formula  space group  system  functional  remark  energy of formation [eV]
Si2CGe  P3m1, trigonal  neutral Ge-on-C antisite defect (site 2 of 2), 32-atom supercell, elemental reference states  LDA  doubtful: it includes the strain energy of another functional's geometry  -0.36
LiGaMo2O8  P-1  neutral O vacancy (site 6 of 8), 24-atom cell, from the pure elements  optB86b-vdW  doubtful: it includes the strain energy of another functional's geometry  4.83
HfTaAlC  P-3m1, trigonal  neutral Al-on-Ta antisite defect, 32-atom supercell, elemental reference states  MACE-MPA-0 (machine-learned potential)  -  1.95
TaMo2ReS8  Pmm2  neutral Ta-on-Mo antisite (site 2 of 2), 24-atom cell, from the pure elements  MACE-MPA-0+D3(BJ) (machine-learned potential)  -  -0.65
HfSn2Se6  C2/m  neutral Se vacancy (next to 1 Hf and 2 Sn), 27-atom cell, from the pure elements  LDA  doubtful: it includes the strain energy of another functional's geometry  1.39
PtPd5Si3  Amm2, orthorhombic  neutral Pt-on-Si antisite defect (next to 7 Pd and 2 Pt), 36-atom supercell, elemental reference states  PET-OMAD-S (machine-learned potential)  -  3.68
GaS  R-3m  neutral F interstitial, under +2.4% of biaxial strain in the (0001) plane, 64-atom cell, S-rich  r²SCAN  doubtful: it includes the strain energy of another functional's geometry  -2.18
MgCNi3  Pm-3m, cubic  neutral Mg vacancy, 35-atom supercell, elemental reference states  PBE  -  2.31